{"formula": "Al2PSb", "sg": "Cm", "case": "(010) surface, 4.1 Å film", "xc": "PBE", "computed E_g^dir [eV]": 1.877}
{"formula": "MnP-type platinum monogermanide (010) surface", "case": "5.5 Å thick film", "xc": "PBEsol", "mean density of states in a window of roughly ±0.2 eV centred on E_F [states/eV per atom]": 0.455}
{"formula": "NbW2MoS8", "sg": "P-6m2", "case": "P substituting for S (site 1 of 4), 1 in 24", "xc": "MACE-MPA-0 (machine-learned potential)", "remark": "doubtful: it includes the strain energy of another functional's geometry", "substitutional energy [eV]": 1.32}
{"formula": "titanium dioxide(B)", "case": "(100) face, 17.5 Å thick film", "measured": "TiO2 (rutile, P42/mnm): mean surface energy 2.2 J/m² (calorimetry)", "xc": "PBE+U", "remark": "doubtful: it includes the strain energy of another functional's geometry", "surface formation energy [J/m2]": 1.33}
{"formula": "HfSn3S8", "sg": "C2/m", "case": "sheet, 1L", "xc": "PBE", "computed E_g^dir [eV]": 1.302}
{"formula": "PtNiGe2 (010) surface", "sg": "P21/m", "case": "3.6 Å thick film", "xc": "PBE", "remark": "doubtful: it includes the strain energy of another functional's geometry", "surface formation energy [J/m2]": 0.86}
{"formula": "cuprite-type silver oxide", "case": "F_{O}, 1 out of 8", "xc": "LDA", "remark": "doubtful: it includes the strain energy of another functional's geometry", "substitutional energy [eV]": 0.28}
{"formula": "Rb5H4Cl (001) surface", "sg": "I4/mmm", "case": "9.3 Å thick film", "xc": "PBE", "ionization potential (IP) [eV]": 3.54}